Calculated properties

With PBEsol (partly with r2SCAN force constants) + T-matrix and Boltzmann transport, we obtain for B on P's site in zinc-blende InP in F-43m (neutral, 2 unpaired electrons, 1e20 defects/cm³) (remark: the same calculation in r2SCAN missed its lab check; leaves out scattering by the defect's spin or reorientation; rough, as its electronic state depends on the k-points; sensitive to a small gap between the defect's levels) a mean phonon-defect scattering rate at 0.5 THz (mass perturbation only) of 0.0018 ns⁻¹, a mean phonon-defect scattering rate at 1 THz (mass perturbation only) of 0.037 ns⁻¹, a mean phonon-defect scattering rate at 1.5 THz (mass perturbation only) of 0.36 ns⁻¹, a mean phonon-defect scattering rate at 2 THz (mass perturbation only) of 1.5 ns⁻¹ and a mean phonon-defect scattering rate at 3 THz (mass perturbation only) of 0.22 ns⁻¹.